DFT results

- (101)-oriented alpha-cristobalite SiO2 with 4.9 Q3 Si-OH surface sites per nm², band of the bend of CH bonded to two C and Ru (mixed with the C-C stretch of CH bonded to two C and Ru; the 3rd highest in wavenumber of 5 such; 2 modes per cell) at the reacting site before the step O-Ru(C5H5)* + H2O → O-Ru(OH)* + CpH (earlier: RuCp2 binds at O-H and loses Cp as CpH), 1.6 nm² cell: PBEsol (remark: not checked against measurements; rough, from few k-points) infrared intensity (per cell, summed over both in-plane directions) 14 km/mol